| compound | symmetry | case | theory | remark | result |
|---|---|---|---|---|---|
| anatase TiO2 with 2 Zr for Ti in 8 formula units | - | one quasi-random cell, stress-free | r²SCAN+rVV10 | this method missed its lab check; these methods wrongly put other TiO2 phases below rutile | energy relative to rutile -7.0 meV per formula unit |
| gaseous LaBr3⁻ | - | doublet, anion of: lanthanum tribromide | ωB97X-D3(BJ) | - | r(La-Br) (center to ligand) 2.817 Å; smallest angle subtended at lanthanum by two bonded bromine atoms 119 °; largest angle subtended at La by two Br atoms 120 ° |
| slab model of the orthorhombic Pca21 HfO₂ (010) surface (free-standing, 2 cation layers) | - | polar along c, each face carrying 2 H₂O per 26 Å² surface cell | one-shot HSE06 on r²SCAN+rVV10 orbitals and geometries | this method missed its lab check; sensitive to the arrangement of H; the k-mesh can miss a band edge | ionization energy from the bulk VBM averaged over both surfaces 7.79 eV |
| Ir | Fm-3m | free-standing 0.27 nm thick (110) film, 2 atomic layers, 300 K, current along [1-10] | RPBE on rescaled r²SCAN geometries | not checked against measurements | G_ball/W 6.49 G₀/nm; ballistic conductance per unit cross-sectional area 1.83 ×10¹⁵ S/m²; ballistic conductance per area normalized to the bulk value 0.918; conductivity relative to bulk at the same constant relaxation time 0.827 |
| the reaction Nb(CH3)3Cl2* → Nb(CH2)(CH3)2Cl2* + H* on Si-terminated NbSi2(10-12) | - | - | optB88-vdW//rev-vdW-DF2 | this method puts whole depositions too far uphill; a bond is so stretched that an adsorbate may be little more than its pieces | reaction energy with each species adsorbed separately -0.72 eV |
| w-GaN:In with In at 41.7% of cation sites | - | zero external stress, random alloy modelled by one Ga₂₈In₂₀N₄₈ SQS | HSE | not checked against measurements | squared thickness-mode coupling factor k_t² 2.7 % |
| wurtzite AlN co-doped with Zn (16.7% of cation sites) and Ti (16.7% of cation sites) | - | zero external stress, random alloy modelled by one Al₃₂Zn₈Ti₈N₄₈ SQS | GGA-PBEsol | the same calculation in r2SCAN+rVV10 missed its lab check | optical dielectric constant normal to the c-axis 5.79; ε∞ (E ∥ c) 6.18 |
| dried amorphous SiO₂ substrate with exposed, strained silicon sites and 1.4 × 10¹⁴ free OH groups per cm² | - | Hf atom (bonded to 4 O, and to O of the surface) of intact adsorbed Hf(OMe)4, adsorbed at an areal density of 0.69/nm² | r²SCAN on r²SCAN+rVV10 geometries | one small patch, and a learned potential made the glass; the surface is metastable, as it has a lower form; at best metastable, as a reacted form is lower | initial-state Bader charge of Hf (no core hole) 2.58 e; final-state partial charge on Hf from Bader analysis, including the charge of the core hole 2.71 e; Bader electrons gained by the adsorbate upon core-hole creation (overestimates the charge transfer) 0.22 |
| dissociation of adsorbed CCHCHCHCCHO into adsorbed CCCHCHCCHO and H on Mo(111) | - | - | harmonic transition-state theory on rev-vdW-DF2 | this method missed its lab check on barriers | log10 k_fwd (s⁻¹) at 200 °C 11.4; log10 k_fwd (s⁻¹) at 300 °C 11.7; log10 k_fwd (s⁻¹) at 400 °C 11.9; base-10 logarithm of the per-site reverse rate constant in s⁻¹ at 300 °C and unit coverages 4.5 |
| Si in place of Hf at the 180° domain wall on (100) in polar orthorhombic (Pca21) HfO2 | - | with the tetragonal pattern kept and the polar layers in register, charge 0, defect at (0, 0, 0) of the non-polar parent's cell, one defect per 51 Å² of wall, wall moving with oxygen staying in its cation tetrahedron | r²SCAN on r²SCAN+rVV10 geometries | not checked against measurements; the fixed cell favours places midway through a step; depends on the cell's width | largest overall uphill energy for the domain wall to get past the defect, easier of the two directions 1.008 eV; highest overall energy barrier for domain-wall motion past the defect in the harder direction 1.015 eV |
| gas-phase EI fragmentation pathway ScCl₃(C₂H₄) + e⁻ → ScCl₂(C₂H₄) + Cl⁺ + 2e⁻ | - | - | PBE0-D3(BJ)//ωB97X-D3(BJ) | not checked against measurements | thermodynamic threshold (T = 0 K) 17.34 eV |
| amorphous In-Zn oxide (In:Zn = 1:3) | - | O atom (bonded to 1 In and 3 Zn; 4.00 Å from the defect) at an O vacancy (charge 0; the missing O was bonded to 1 In and 3 Zn; nearest metals Zn at 1.7 Å, Zn at 1.9 Å, In at 2.2 Å, Zn at 2.4 Å and Zn at 3.1 Å) | LAK on r²SCAN geometries | such values missed their lab check; a learned potential made the glass; it may ionize in a larger cell | ¹⁷O quadrupolar coupling constant C_Q 3.44 MHz |
| isolated Kr⁰–Ru⁰ atom pair | - | lowest state found, E(AB) − E(A) − E(B) | scalar-relativistic ωB97M-V | not checked against measurements | interaction energy at a separation of 0.8 Å 478.0 eV; interaction energy at a separation of 0.9 Å 301.5 eV; interaction energy at a separation of 1 Å 190.0 eV; interaction energy at a separation of 1.1 Å 121.1 eV; interaction energy at a separation of 1.2 Å 77.74 eV; interaction energy at a separation of 1.3 Å 50.62 eV |
| an O vacancy near the interface of SiO2 on Si3N4 | - | 2.7 Å into the amorphous SiO2 from interface 1, at a site bonded to 2 Si | TASK | one site in one model; shallow levels aren't counted | lowest-formation-energy charge state with the Fermi level at the valence band edge of amorphous Si₃N₄ 2 e; stable charge state with the Fermi level at the conduction band minimum of a-Si₃N₄ -1 e |
| a 2-atom Al cluster on bare ZrN(100) | - | lowest form found, unreacted with the surface | r²SCAN+rVV10 | this method missed its lab check | average adatom–adatom binding energy per atom of the cluster, isolated-adatom reference (positive = attractive) 0.20 eV; energy required to detach a single atom from the cluster onto the bare surface as an isolated adatom 0.40 eV; formation energy per atom relative to the bulk metal -0.03 eV; E_bind per atom, free-atom reference (positive = stable) 3.77 eV |
| gaseous Sn(OH)4 | - | name: tetrahydroxotin | ωB97M-V without VV10//ωB97X-D3(BJ) | not checked against measurements | isotropic static electronic polarizability 7.85 Å^3 |
| electron-attachment-induced fragmentation of vapor-phase SnClI into SnCl⁻ and neutral I | - | - | PBE0-D3(BJ)//ωB97X-D3(BJ) | not checked against measurements | thermodynamic threshold (T = 0 K) 1.38 eV |
| amorphous WO₃ surface bearing 4.1 OH groups per square nanometer, a model of the native oxide on W metal | - | butanal adsorbed, 1.46 nm² periodic slab model | transition-state theory on rev-vdW-DF2//r²SCAN+rVV10 | not checked against measurements; one patch of a glass that a learned potential made | activation energy for molecular desorption from the Arrhenius equation at 250 °C 0.87 eV; common logarithm of k_des in s⁻¹ for the molecularly adsorbed species leaving intact at 150 °C 6.9; common logarithm of k_des in s⁻¹ for the molecularly adsorbed species leaving intact at 250 °C 8.9; common logarithm of k_des in s⁻¹ for the molecularly adsorbed species leaving intact at 350 °C 10.3; common logarithm of k_des in s⁻¹ for the molecularly adsorbed species leaving intact at 450 °C 11.2 |
| δ-ZnCl₂(100) surface | - | reaction Zn* + 2 Cl* + 2 NMe3(g) → Zn vacancy + ZnCl2(NMe3)2(g) at a top Zn atom (originally bonded to 4 Cl), in-plane supercell area: 1.82 nm2 | r²SCAN+rVV10 | not checked against measurements | energy of the overall reaction per atom removed 0.35 eV |
| isolated V⁰–Br⁰ atom pair | - | lowest state found, E(AB) − E(A) − E(B) | scalar-relativistic Hartree-Fock | not checked against measurements | interaction energy at a separation of 0.25 Å 8575.3 eV; interaction energy at a separation of 0.3 Å 5607.2 eV; interaction energy at a separation of 0.35 Å 3891.5 eV; interaction energy at a separation of 0.4 Å 2671.2 eV; interaction energy at a separation of 0.45 Å 1867.3 eV; interaction energy at a separation of 0.5 Å 1348.0 eV |
| ZrO₂ in the tetragonal P42/nmc structure with La replacing 18.8% of the cations, charge-balanced by vacancies on 4.69% of the O sites | - | zero external stress, random alloy modelled by one Zr₂₆La₆O₆₁ SQS | LDA | the same calculation in r2SCAN+rVV10 missed its lab check; the tetragonal cell is distorted, and is tetragonal only on average; nearer to cubic than to tetragonal | average low-frequency dielectric constant at constant strain 31.0; lowest eigenvalue of the clamped static dielectric tensor 28.6; intermediate principal static dielectric constant (strain-clamped) 30.0; largest principal static εr at constant strain 34.4 |
| N2H4 adsorbed on Ru(0001) precovered with 11.8 O per nm² | - | 1.02 nm² cell | rev-vdW-DF2 | this method missed its lab check on clean surfaces | adsorption energy, with more negative values meaning stronger binding -1.44 eV; ΔE_ads relative to the clean surface (positive = weaker adsorption) 0.30 eV |
| AlN(101̄0) with 1 ML NH₂ atop surface Al and 1 ML H atop surface N (one per site) | - | band of the Al-N stretch of NH bonded to Al and Hf (mixed with the motion of the slab's own bonds; one mode per cell) at the reacting site after the step N-H* + Hf(NEtMe)4 → N-Hf(NEtMe)3* + HNEtMe, slab model with a cell area of 0.9 nm² | GGA-PBEsol | the product may have lower forms | band position (harmonic approximation) 775 cm⁻¹ |
| Si at the Cu(111)/Ru(0001) coincidence interface | - | Γ = 1/0.72 atoms/nm², 13:12 interface supercell, twisted by 16.1°, Ru lattice strained -2.7% and -2.7% | GGA-PBEsol | the same calculation in r2SCAN missed its lab check; an idealized interface, with no sites tried inside the Ru; the conductor would break within itself first | free-surface minus interface segregation energy per solute atom (Rice-Wang, negative = embrittling), with the solute on the Cu fracture surface 0.12 eV |
| TiN(100) (clean surface) | - | reaction Mo(MeCp)(CO)2(NO) → O* + C8H7MoNO2* (Mo(MeCp)(CO)2(NO) = dicarbonyl(methylcyclopentadienyl)(nitrosyl)molybdenum) at a full inhibitor layer of acetic acid (bound by AcOH → C2H3O2* + ½ H2; 5.6 per nm²), less one molecule per cell,, at a gas pressure of 10 Pa, in a 1.78 nm² simulation cell | transition-state theory on rev-vdW-DF2//r²SCAN+rVV10 | not checked against measurements; its electronic state is in doubt; with estimated vibrations | Arrhenius parameter Ea for the rate constant from the adsorbed state at 250 °C 0.68 eV; log10[k(250 °C)/s⁻¹] for the adsorbed precursor state reacting 6.6; log10 kr (reverse reaction, kr in s⁻¹) at 250 °C -2.6 |
| gaseous ZnMe(SiH3)⁺ | - | doublet, cation of: methyl(silyl)zinc | ωB97X-D3(BJ) | - | interatomic distance d(Zn-C) 2.027 Å; interatomic distance d(Zn-Si) 2.517 Å; C-Zn-Si bond angle 179 ° |
| amorphous InGaZnO4 of low density (4.75 g/cm³) | - | O atom (bonded to 1 In, 1 Ga and 1 Zn; 2.70 Å from the defect) at an O vacancy holding one H (charge +1; as H on metal; the missing O was bonded to 1 In and 2 Ga; nearest metals In at 2.0 Å, Ga at 2.7 Å, Ga at 2.9 Å, Zn at 3.2 Å and Zn at 3.3 Å) | LAK on r²SCAN geometries | such values missed their lab check; a learned potential made the glass; includes a lasting rearrangement of the glass | ¹⁷O quadrupolar coupling constant C_Q 5.05 MHz |
| one H atom on free-standing monovacancy (V_C) graphene | - | - | RPBE-D3(0) on r²SCAN+rVV10 geometries | r2SCAN+rVV10 missed the one such barrier measured; only between two bound sites, not for getting free; leaving the opening costs more; partly strain, at r2SCAN+rVV10's lattice constant | activation barrier for migration from the landing site through the 2D layer 0.78 eV |
| reaction TiCpCl3(g) + 2 SiCl4(g) + 8 H2(g) → TiSi2(s) + 5/2 C2H4(g) + 11 HCl(g) | - | - | rev-vdW-DF2 | this method missed its lab check, putting depositions too far uphill | electronic energy of reaction 8.98 eV; reaction free energy at 200 °C with each gas at 1 bar 6.95 eV; reaction free energy at 300 °C with each gas at 1 bar 6.45 eV; reaction free energy at 400 °C with each gas at 1 bar 5.98 eV |
| AlBrCl₂ on Al-terminated γ-TiAl(110) | - | - | RPBE//rev-vdW-DF2 | the same calculation in rev-vdW-DF2 missed its lab check on binding energies | G_ads (harmonic), 10 Pa, 200 °C 0.09 eV; G_ads (harmonic), 10 Pa, 300 °C 0.35 eV; G_ads (harmonic), 10 Pa, 400 °C 0.61 eV |
| KNb4O5F | P4/mmm | r2SCAN structure | r²SCAN + Boltzmann transport with a constant mean free path | not checked against measurements | transverse ordinary magnetoresistance Δρ/ρ0 (three-axis mean, B × mean free path = 100 T·nm) 0.59 %; transverse ordinary magnetoresistance Δρ/ρ0 (three-axis mean, B × mean free path = 1000 T·nm) 33 %; orbital LMR at B × MFP = 100 T nm (mean of three axes) 0.049 %; orbital LMR at B × MFP = 1000 T nm (mean of three axes) 0.96 % |
| a-SiO₂ on a-InGaZnO₄ (model 2) | - | In atom (bonded to 5 O at 2.08 to 2.33 Å; 3.6 Å into the amorphous InGaZnO4 from the interface) in a stack | PBEsol ΔSCF on HSE06 geometries | atoms' shifts narrowly missed their lab check; one small model of the interface | core-level shift (CLS) of In 3d from its mean binding energy at interior sites of the amorphous InGaZnO₄ 0.21 eV; In 3d XPS shift (initial-state part, referenced to the average peak position inside the amorphous InGaZnO₄ film) 0.21 eV; electronic relaxation contribution to the In 3d BE shift from the average over interior indium atoms of the amorphous InGaZnO₄ 0.00 eV |